DD-PBE0 on HSE06 geometries gives Al on Si's site next to Se on Si's site in diamond cubic Si in Fd-3m (charge 0, spin 1/2, about C3v symmetry, nucleus: Si with 4 Si at 2.36 Å, 4.5 Å from the atom with the most spin, mean of 3 alike) (remark: probably depends on the cell's size; the isotropic part lacks core polarization) a ²⁹Si isotropic hyperfine coupling constant of -9.42 MHz and an anisotropic HF interaction constant b for ²⁹Si (defined by A∥ = a + 2b) of 0.05 MHz.
HSE06 predicts that the complex formed by a vanadium-for-Si substitution and a Si vacancy in 4H-SiC (4H polytype, charge -1, spin 1, on the hexagonal site of Si and the quasi-cubic site of Si, about Cs symmetry, nucleus: Si with 4 C at 1.83 to 1.90 Å, 3.7 Å from the atom with the most spin, mean of 2 alike) (remark: the isotropic part lacks core polarization) has a ²⁹Si isotropic hyperfine coupling constant of 12.0 MHz and an anisotropic HF interaction constant b for ²⁹Si (defined by A∥ = a + 2b) of 0.10 MHz.